Formula & Space group & Functional & Remark & Pugh's ratio B/G & Longitudinal speed of sound [km/s] & Transverse elastic wave velocity v_t [km/s] & Debye-averaged speed of sound [km/s] & T_Debye [K] & Minimum lattice thermal conductivity [W/m-K] \\
\hline
tetragonal Ca2Ni4PtGe3 & P-4m2 & r2SCAN & metallic, and in good metals electrons carry most of the heat & 3.55 & 4.63 & 2.10 & 2.36 & 278 & 0.77 \\
cubic MgCu4Zn & F-43m & r2SCAN & metallic, and in good metals electrons carry most of the heat & 3.15 & 4.80 & 2.27 & 2.55 & 320 & 0.92 \\
tetragonal La2InGa4Al3 & P-4m2 & r2SCAN & metallic, and in good metals electrons carry most of the heat & 2.73 & 4.21 & 2.09 & 2.35 & 251 & 0.60 \\
rhombohedral NiSiF6 & R-3 & r2SCAN+U & - & 0.96 & 5.24 & 3.46 & 3.78 & 510 & 1.4 \\